DFT results

r2SCAN predicts that the (110) surface of ZrN in Fm-3m (16.2 Å slab, with a stepped cut in a cell of 4.59 × 6.49 Å, for the N atom 1.50 Å below the outermost atom) (remark: r2SCAN probably overstates the clean faces' magnetism) has a Bader charge of -1.85 e, a nearest N–Zr separation of 2.076 angstrom and a site-resolved magnetic moment of 0.00 Bohr magnetons. r2SCAN predicts that Pd₂Al₃ (101̄0) in P3̄m1 (D513 structure, 18.2 Å slab, cut between atomic planes 1.22 Å apart, with Al outermost on one side and Pd and Al on the other, reconstructed in a cell of 5.16 × 8.43 Å, on the side cut with Al outermost, for the Al atom 0.09 Å below the outermost atom) has a Bader charge of 0.76 e and a nearest-neighbour Al-Al distance of 2.574 angstrom. r2SCAN gives CdS (111) in F4̄3m (one face of a slab cut with steps, 20.4 Å thick, lateral cell 8.31 by 8.31 Å, included angle 60°, uppermost Cd on that face) (remark: may depend on the slab's thickness) a Bader charge (lower of 2 distinct values) of 0.86 e, a Bader charge (higher of 2 distinct values) of 0.92 e, a distance from cadmium to the closest sulfur atom (lesser of 2 distinct values) of 2.444 angstrom and a minimum Cd–S separation (largest of its 2 different values) of 2.508 angstrom. r2SCAN gives the (001) surface of BaTiO3 in P4mm (tetragonal perovskite structure, 16.5 Å slab, with a stepped cut in a cell of 7.94 × 7.94 Å, on one of the slab's two faces, for the outermost Ba atom) (remark: in r2SCAN the structure is unstable, or nearly so, even before it's strained; may depend on the slab's thickness) a Bader charge (lower of 2 distinct values) of 1.49 e, a Bader charge (higher of 2 distinct values) of 1.59 e, a distance from barium to the closest oxygen atom (lesser of 2 distinct values) of 2.479 angstrom and a minimum Ba–O separation (largest of its 2 different values) of 2.787 angstrom. r2SCAN predicts that TiC (210) in Fm3̄m (slab thickness 15.5 Å, stepped cut, lateral cell dimensions 4.33 × 9.68 Å, one of the two faces, C at depth 0.92 Å from its uppermost atom) (remark: may depend on the slab's thickness) has a Bader charge of -1.75 e and a nearest C–Ti separation of 1.964 angstrom. r2SCAN predicts that HfSi₂ (110) in Cmcm (C49 (axes c < a < b), 17.7 Å slab with Si outermost on both sides, cut across a 0.70 Å interlayer gap, 3.64 × 15.05 Å reconstructed cell, Si atom 0.27 Å below the outermost atom on one of the two faces) (remark: r2SCAN probably overstates the clean faces' magnetism; may depend on the slab's thickness; the slab may have begun to change phase, so it may depend on the thickness) has a Bader charge of -0.65 e, a nearest-neighbour Si-Si distance of 2.461 angstrom and a site-resolved magnetic moment of 0.00 Bohr magnetons. r2SCAN gives PtAl₂ (100) in Fm3̄m (fluorite structure, 17.7 Å slab, stepped cleavage, lateral cell 4.17 Å by 8.34 Å, on one of the slab's two sides, platinum atom (Pt) lying 1.03 Å under the outermost atom) a Bader charge of -3.56 e and a nearest Pt–Al separation of 2.504 angstrom. r2SCAN gives SrO (210) in Fm3̄m (16.2 Å slab model cleaved along a stepped path, 5.16 Å by 11.54 Å cell, O atom 1.11 Å deeper than the atom nearest the vacuum) (remark: may depend on the slab's thickness) a Bader charge of -1.53 e and a nearest O–Sr separation of 2.42 angstrom. r2SCAN gives the (001) surface of TiO2 in P42/mnm (rutile-type structure, 17.7 Å slab, with a stepped cut in a cell of 4.60 × 9.19 Å, for the O atom 1.47 Å below the outermost atom) (remark: may depend on the slab's thickness) a Bader charge of -1.07 e and a nearest O–Ti separation of 1.815 angstrom.